First-principles data

1. CuAu-type InGaAs2, complex of a beryllium substitutional on gallium and an arsenic vacancy, In and Ga in alternate (001) planes (the real alloy is mostly random), charge +2, atom: Be with 3 As at 2.21 to 2.23 Å, part of the defect: r2SCAN ground-state Bader charge of Be 1.54 e
2. Al1 Mo3 [Pm-3n], beryllium diffusion via vacancies, starting from Be_Mo + V_Mo, lowest-energy pair with Be moved to the Al site: r2SCAN q_Bader(Be) at the transition state 0.88 e, transition-state beryllium magnetic moment 0 μB, relaxation volume at the saddle point -6.9 Å³, nearest beryllium-molybdenum distance at the transition state 2.38 angstrom
3. Ni3Si [Pm-3m], Be on Si's site: r2SCAN QTAIM atomic charge q(Be) 1.52 e, magnetic moment on the Be atom 0.02 μB, defect relaxation volume -2.1 Å³, minimum Be-Ni distance 2.44 angstrom
4. α-BeO, boron substitutional on beryllium, charge -1, atom: Be with 4 O at 1.64 to 1.94 Å, 1 B at 1.84 Å and 1 Be at 2.10 Å, 1.8 Å from the defect: r2SCAN ground-state Bader charge of Be 1.70 e, Δq_Bader(Be) relative to the pristine bulk -0.02 e
5. Al1 Os1 [Pm-3m], beryllium substitutional on osmium: r2SCAN QTAIM atomic charge q(Be) 0.57 e, magnetic moment on the Be atom 0 μB, defect relaxation volume -1.3 Å³, minimum Be-Al distance 2.63 angstrom, minimum Be-Os distance 2.97 angstrom